Computed values

rev-vdW-DF2 gives the Mo(100) slab with a single Mg-for-Mo substitution at 1.4 Å depth a vertical offset of Mg above the highest atoms of the clean substrate of -1.15 Å, a displacement Δr of Mg from its nominal lattice site of 0.29 Å, a closest magnesium–molybdenum contact distance of 2.92 Å, an AIM atomic charge q_Mg of 1.40 e and a maximum host-atom displacement of 0.67 Å.
rev-vdW-DF2 predicts that the Ir(111) slab with a single Mg-for-Ir substitution at 4.4 Å depth has a vertical offset of Mg above the highest atoms of the clean substrate of -4.40 Å, a displacement Δr of Mg from its nominal lattice site of 0.00 Å, a closest magnesium–iridium contact distance of 2.73 Å, an AIM atomic charge q_Mg of 1.55 e and a maximum host-atom displacement of 0.04 Å.
rev-vdW-DF2 gives the Mg_W defect 5.1 Å beneath the Si-terminated surface of tetragonal WSi2(112) a vertical offset of Mg above the highest atoms of the clean substrate of -5.07 Å, a displacement Δr of Mg from its nominal lattice site of 0.04 Å, a closest magnesium–silicon contact distance of 2.65 Å, a closest magnesium–tungsten contact distance of 3.18 Å, an AIM atomic charge q_Mg of 1.54 e and a maximum host-atom displacement of 0.13 Å.
rev-vdW-DF2 predicts that the Pt(111) slab with a single Mg-for-Pt substitution at 2.3 Å depth has a vertical offset of Mg above the highest atoms of the clean substrate of -2.22 Å, a displacement Δr of Mg from its nominal lattice site of 0.08 Å, a closest magnesium–platinum contact distance of 2.74 Å, an AIM atomic charge q_Mg of 1.58 e and a maximum host-atom displacement of 0.07 Å.
rev-vdW-DF2 gives Mg in place of one Ni atom 0.3 Å below the Ni/Si-terminated NiSi(111) surface (axes b < a < c, Mg relaxes off the site) a vertical offset of Mg above the highest atoms of the clean substrate of 0.82 Å, a displacement Δr of Mg from its nominal lattice site of 1.13 Å, a closest magnesium–silicon contact distance of 2.60 Å, a closest magnesium–nickel contact distance of 2.85 Å, an AIM atomic charge q_Mg of 1.34 e and a maximum host-atom displacement of 0.42 Å.
rev-vdW-DF2 predicts that Mg in place of one Ta atom 4.6 Å below the Ta(110) surface has a vertical offset of Mg above the highest atoms of the clean substrate of -4.56 Å, a displacement Δr of Mg from its nominal lattice site of 0.02 Å, a closest magnesium–tantalum contact distance of 2.92 Å, an AIM atomic charge q_Mg of 1.44 e and a maximum host-atom displacement of 0.09 Å.
rev-vdW-DF2 gives Mg in place of one Si atom in the top plane of the Si-terminated MnP-type RhSi(011) surface (axes b < a < c) a vertical offset of Mg above the highest atoms of the clean substrate of 0.55 Å, a displacement Δr of Mg from its nominal lattice site of 0.56 Å, a closest magnesium–rhodium contact distance of 2.65 Å, a closest magnesium–silicon contact distance of 2.78 Å, an AIM atomic charge q_Mg of 1.33 e and a maximum host-atom displacement of 0.13 Å.
rev-vdW-DF2 predicts that the Mg_Si defect in the topmost plane of the Si-terminated (10-12) surface of TaSi2 has a vertical offset of Mg above the highest atoms of the clean substrate of 0.57 Å, a displacement Δr of Mg from its nominal lattice site of 0.62 Å, a closest magnesium–silicon contact distance of 2.84 Å, a closest magnesium–tantalum contact distance of 2.91 Å, an AIM atomic charge q_Mg of 1.07 e and a maximum host-atom displacement of 0.09 Å.